Computed values

| Compound | Symmetry | System | Method | Remark | Result |
|---|---|---|---|---|---|
| amorphous SiO2 with 4.1 OH per nm² | - | surface O atom (bonded to H and Si, and to Hf of the adsorbate; donating an H bond to O; 0.9 Å below the adsorbate-free surface's top heavy atom) beside reacted Hf(NEtMe)4 (turned into C12H33HfN4 (with H from the slab, on O)), coverage 0.69 per nm² | r2SCAN ΔSCF on r2SCAN+rVV10 geometries | its lab check passed, but had no case like this; one small patch, and a learned potential made the glass; the surface is metastable, as it has a lower form; other products may be lower | core-level O 1s binding energy (from the vacuum level of the adsorbate-free surface, calibrated to one measured line) 537.97 eV; core-level O 1s binding-energy shift (relative to the substrate's own line) -0.23 eV; initial-state part of the O 1s shift (relative to the substrate's own line) -0.19 eV; final-state (screening) part of the O 1s shift (relative to the substrate's own line) -0.04 eV |
| lone rhodium adatom at an A step on Rh(111) whose edge has silver in every second site | - | - | transition-state theory on r2SCAN+rVV10 with PBEsol's prefactor | this method missed its lab check on barriers; the adatom is metastable, as it's lower once it enters or rearranges the surface; the program warned about an electronic state; the slab's magnetism may be an artefact; the added element's arrangement is assumed; the prefactor is assumed, and may be tenfold off | rate per path of descending the step by exchange (25 °C) 1e+06 s⁻¹; rate per path of descending the step by exchange (100 °C) 2e+07 s⁻¹; rate per path of descending the step by exchange (250 °C) 5.7e+08 s⁻¹; rate per path of descending the step by exchange (400 °C) 3.7e+09 s⁻¹ |
| outward H diffusion at Nb(110) | - | 1.6 H atoms/nm², from its most stable site 2.15 to 4.3 Å deep to that up to 2.15 Å deep, no tunneling | BEEF-vdW + harmonic transition-state theory on rescaled rev-vdW-DF2 geometries and vibrations | - | log10 of the rate constant in s⁻¹ (200 °C) 9.9; log10 of the rate constant in s⁻¹ (300 °C) 10.5; log10 of the rate constant in s⁻¹ (400 °C) 10.9 |
| SiH2Cl2 adsorbed on Si-terminated C54-TiSi2(111) precovered with 8.8 Si per nm² | - | 1.36 nm² cell | r2SCAN+rVV10//rev-vdW-DF2 | the same calculation in rev-vdW-DF2 missed its lab check on clean surfaces | adsorption energy (negative if bound) -0.36 eV |
| β-Si3N4(0001) slab carrying 6.0 OH and 6.0 NH surface groups per nm² | - | bis(cyclopentadienyl)ruthenium adsorbed, 1.50 nm² cell, gas at 10 Pa | transition-state theory on optB88-vdW//r2SCAN+rVV10 | not checked against measurements; the slab has a lower form | log10 of the equilibrium fractional coverage by the intact molecule, ignoring reactions (250 °C) -6.4 |
| vitreous TiO2 | - | reaction Ti-O + NH3 → Ti-NH2 + H-O of one molecule with one Ti-O bond, at one 2.02 Å bond picked as typical, with the attacked Ti bonded to 6 O, and the leaving O to 3 Ti at angles of 109° and 129° to the bond | r2SCAN on r2SCAN+rVV10 geometries | not checked against measurements; a learned potential made the glass; other bonds change too; the search is unsure in glasses with a metal | energy of the molecule beside the bond before it reacts (relative to the free gas and the empty glass) 1.81 eV |
| a-InGaZnO (In:Ga:Zn = 1:3:2) | - | Ga atom (with a share of the trapped electrons; neighbours O at 1.85, 1.89 and 1.97 Å; nearest metal In at 2.64 Å; 1.71 Å from the defect) at an O vacancy (charge 0; the missing O was bonded to 3 In and 1 Ga; nearest metals Ga at 1.7 Å, In at 2.2 Å, In at 2.5 Å, In at 2.6 Å and Zn at 3.1 Å) | DFT (r2SCAN) | such values missed their lab check; a learned potential made the glass; the sign means little, as η is near 1 | quadrupole coupling C_Q of ⁷¹Ga -23.6 MHz; field-gradient asymmetry η 1 |
| amorphous Al2O3 surface bearing 7.2 OH groups per nm² | - | reaction Ru(tmm)(CO)3 → Ru(tmm)(CO)2* + CO (Ru(tmm)(CO)3 = tricarbonyl(trimethylenemethane)ruthenium) at a full inhibitor layer of acetylacetone (enol) (bound by Hacac + OH* → C5H7O2* + H2O; 3.6 per nm²), 1.11 nm² cell | rev-vdW-DF2//r2SCAN+rVV10 | not checked against measurements; a surface atom is drawn up, over an unknown barrier; one patch of a glass that a learned potential made; the slab has a lower form | reaction energy (from the separated reactants to the adsorbed products) 1.75 eV; reaction energy (from the separated reactants to the separated products) 1.77 eV |
| gas-phase reaction GaMeF2 → GaMeF + F | - | - | ωB97M(2)//PBE0-D3(BJ) | not checked against measurements | bond dissociation enthalpy at 298 K 535.2 kJ/mol |
| asymmetric 48.6° grain boundary (2 -5 0)/(-14 -1 8) (Σ87) in CsCl-type RuAl | - | - | RPBE | not checked against measurements | grain boundary energy 1.66 J/m² |
| I transfer to the surface, SiI3OC(CH3)(CHC(CH3)(O))* → SiI2OC(CH3)(CHC(CH3)(O))* + I*, on Ni/Si-terminated NiSi(111) | - | - | harmonic transition-state theory on r2SCAN+rVV10//rev-vdW-DF2 | the same calculation in rev-vdW-DF2 missed its lab check on barriers; a lower, chelated state may have been missed; the barrier may be too low, as DFT didn't follow the whole path | log10 of the forward rate constant in s⁻¹ (200 °C) 11.2; log10 of the forward rate constant in s⁻¹ (300 °C) 11.5; log10 of the forward rate constant in s⁻¹ (400 °C) 11.6 |
| polar orthorhombic (Pca21) HfO2 with Ti on 18.8% of the cation sites | - | stress-free, one quasi-random Hf26Ti6O64 cell, single domain, axis 1 the long one and 3 along the polarization as counted from fluorite | hybrid DFT (HSE06) | not checked against measurements | elastic constant C11 70 GPa; elastic constant C22 348 GPa; elastic constant C33 334 GPa; elastic constant C23 91 GPa; elastic constant C13 -26 GPa; elastic constant C12 27 GPa |
| thermally activated ALD of RhSi on Si-terminated RhSi(011) (MnP-type cell with b < a < c) with Rh(C5H7O2)3 in the first half-cycle and SiH4 in the second | - | doses: 10 Pa for 2 s then 100 Pa for 10 s, with 5 s purges, acac: acetylacetonate | a mean-field microkinetic model on optB88-vdW//rev-vdW-DF2 (worse than guessing on published processes) | this model missed its lab check; growth from the precursor alone may be false; the model has no sink for the precursor's carbon, so any that stays limits growth; no growth of RhSi, with solid C favoured; that may be false, as this functional puts deposition too far uphill | net Rh growth per cycle (200 °C) 0.00 atoms/nm²; net Si growth per cycle (200 °C) 0.00 atoms/nm² |
| β1-NiZn | P4/mmm, no. 123 | - | RPBE//rev-vdW-DF2 | not checked against measurements | formation energy -0.23 eV/atom |
| the gas-phase dissociative electron attachment e⁻ + TMCTS → C4H15O4Si4⁻ (SMILES C[Si]1O[SiH](C)O[SiH](C)O[SiH](C)O1) + H | - | parent molecule: 2,4,6,8-tetramethylcyclotetrasiloxane | B2GP-PLYP-D3(BJ)//ωB97X-D3(BJ) | not checked against measurements | thermochemical threshold energy at 0 K 2.55 eV |
| 4H-CSi | P63mc, no. 186 | substitutional Sc on the C site (Sc_{C}), 4H polytype, hexagonal (h) C site, charge +1, Sc relaxed off the site, like an interstitial beside a vacancy, no free-carrier scattering, 1e20 defects/cm³ | PBEsol (partly with r2SCAN force constants) + T-matrix and Boltzmann transport | the same calculation in r2SCAN missed its lab check on dopants that give free carriers; the defect's scattering is probably a little low; from a small supercell, whose images affect the defect strongly | lattice thermal conductivity at 300 K (perpendicular to c) 168 W/(m K); lattice thermal conductivity at 300 K (along c) 155 W/(m K) |
| hydrogen-covered silicon (111) surface | - | reaction SiCl2(g) + H* → SiHCl2* (insertion in a surface bond) at a surface Si atom, 1.15 nm² cell | r2SCAN+rVV10 | not checked against measurements | activation barrier (from the adsorbed state) 0.37 eV; transition-state energy (relative to the separated reactants) -0.02 eV; reverse barrier 1.92 eV; overall barrier (largest rise from any state to a later one) 0.37 eV |
| Mo(110), with half a layer of O in threefold hollows (2×1) | - | reacted HCOOH (split into CHO2 (on Mo) and H (on O)), coverage 0.89 per nm² | r2SCAN on r2SCAN+rVV10 geometries | other products may be lower | work function with the adsorbate 4.56 eV |
| wurtzite GaN | P63mc, no. 186 | pair made of substitutional F on the N site and substitutional Li on the Ga site (F_{N}–Li_{Ga}), in its lowest form at each charge | HSEsol | not checked against measurements | relaxation volume (charge 0) 3.8 Å³; slope of the formation energy with tensile biaxial strain in the (001) plane (charge 0) -87 meV/%; slope of the formation energy with tensile strain under uniaxial stress along [100] (charge 0, minimum over orientations) -29 meV/%; slope of the formation energy with tensile strain under uniaxial stress along [100] (charge 0, maximum over orientations) -29 meV/% |
| clean Ru(0001) surface | - | reaction Ru(EtCp)2 → C14H17Ru* + H* (by C-H scission; Ru(EtCp)2 = bis(ethylcyclopentadienyl)ruthenium) at a full inhibitor layer of (dimethylamino)trimethylsilane (bound by SiMe3(NMe2) → SiC5H14N* + ½ H2; 1.9 per nm²), less one molecule per cell,, 1.57 nm² cell | r2SCAN+rVV10 | an unconfirmed saddle | Bader charge of the reacting Ru atom at the transition state 0.08 e; Bader charge of the reacting C atom at the transition state -0.32 e; Bader charge of the reacting H atom at the transition state -0.03 e |
| gaseous MnI | - | name: manganese monoiodide | r2SCAN-D4//ωB97X-D3(BJ) | not checked against measurements | vertical ionization energy 7.70 eV; adiabatic ionization energy 7.61 eV; adiabatic electron affinity 1.24 eV |
| second intermediate species in Si–N bond rupture via HF attack on Si(NH2)3-NHSi(NH2)3 (a molecular model of silicon nitride) in water | - | 3 further explicit waters, etchant at 1 mol/L, associative path; at this point: adduct | B3LYP-D4/C-PCM | - | Si-N distance (bond to the leaving group) 1.868 Å; Si-F distance (new bond) 1.716 Å; angle between the new bond and the bond to the leaving group 89 degrees |
| monoclinic HfO2 | P21/c | Cr on Hf's site, in its lowest form at each charge | hybrid DFT (HSE06) | not checked against measurements | transition level above valence band (-1/-2) 4.55 eV; pressure coefficient of the transition level's height above the valence band (-1/-2) 40 meV/GPa; pressure coefficient of the transition level's depth below the conduction band (-1/-2) -40 meV/GPa |
| gaseous SiMeCl2⁻ | - | singlet, anion of: dichloro(methyl)silicon | ωB97X-D3(BJ) | - | zero-point energy 1.064 eV; lowest harmonic wavenumber 150 cm-1; highest harmonic wavenumber 3126 cm-1 |